{"formula": "CuScSnS4", "sg": "Imma", "xc": "r²SCAN shifted to the HSE06 gap", "computed onset energy in excess of the band gap E_g [eV]": 0.03, "direct absorption onset at α = 10 μm⁻¹ [eV]": 2.12, "α at 589 nm (direct transitions only) [per μm]": 8.1, "η_max of an ideal 0.5 μm thick solar cell (direct transitions only) [%]": 26.3}
{"formula": "CoS", "sg": "P4/m", "xc": "r²SCAN shifted to the HSE06 gap", "computed onset energy in excess of the band gap E_g [eV]": 0.01, "direct absorption onset at α = 10 μm⁻¹ [eV]": 2.62, "α at 589 nm (direct transitions only) [per μm]": 0.00, "η_max of an ideal 0.5 μm thick solar cell (direct transitions only) [%]": 11.6}